DFT-r2SCAN gives intermetallic Mg$_{3}$GaAl (space group Immm) a states at the Fermi level per eV per atom of its element (Ga 4s) of 0.056, a states at the Fermi level per eV per atom of its element (Ga 4p) of 0.42 and a states at the Fermi level per eV per atom of its element (Al 3p) of 0.37. DFT-r2SCAN predicts that LiNiUS$_{3}$ (lithium nickel uranium sulfide) (space group P2$_{1}$/m) has a states at the Fermi level per eV per atom of its element (Ni 3d) of 0.65, a states at the Fermi level per eV per atom of its element (U 6d) of 0.040, a states at the Fermi level per eV per atom of its element (U 5f) of 0.63 and a states at the Fermi level per eV per atom of its element (S 3p) of 0.085. DFT-r2SCAN predicts that RuPd2Pt2 (space group R-3m) has a states at the Fermi level per eV per atom of its element (Ru 4d) of 1.89, a states at the Fermi level per eV per atom of its element (Pd 4d) of 1.24 and a states at the Fermi level per eV per atom of its element (Pt 5d) of 1.24. r2SCAN+rVV10 gives Ba$_{3}$Ta$_{2}$O$_{7}$ (barium tantalum oxide) (space group Cmmm) a states at the Fermi level per eV per atom of its element (Ba 5d) of 0.29, a states at the Fermi level per eV per atom of its element (Ta 5d) of 1.36 and a states at the Fermi level per eV per atom of its element (O 2p) of 0.075. DFT-r2SCAN predicts that neptunium monophosphide (NpP) (space group Fm$\bar{3}$m) has a states at the Fermi level per eV per atom of its element (Np 6d) of 0.23, a states at the Fermi level per eV per atom of its element (Np 5f) of 0.38 and a states at the Fermi level per eV per atom of its element (P 3p) of 0.066. DFT-r2SCAN gives Zr$_{2}$Co$_{12}$Si$_{7}$ (zirconium cobalt silicide) (space group P$\bar{6}$) a states at the Fermi level per eV per atom of its element (Zr 4d) of 0.76, a states at the Fermi level per eV per atom of its element (Co 3d) of 0.69 and a states at the Fermi level per eV per atom of its element (Si 3p) of 0.20. DFT-r2SCAN predicts that C$_{2}$CuSbSc$_{4}$ (space group P$\bar{6}$m2) has a states at the Fermi level per eV per atom of its element (Sc 3d) of 0.44, a states at the Fermi level per eV per atom of its element (Cu 3d) of 0.058, a states at the Fermi level per eV per atom of its element (C 2p) of 0.056, a states at the Fermi level per eV per atom of its element (Sb 5s) of 0.014 and a states at the Fermi level per eV per atom of its element (Sb 5p) of 0.33. DFT-r2SCAN gives MgRuPtGa (space group Pmmm) a states at the Fermi level per eV per atom of its element (Ru 4d) of 0.74, a states at the Fermi level per eV per atom of its element (Pt 5d) of 0.12, a states at the Fermi level per eV per atom of its element (Ga 4s) of 0.018 and a states at the Fermi level per eV per atom of its element (Ga 4p) of 0.14.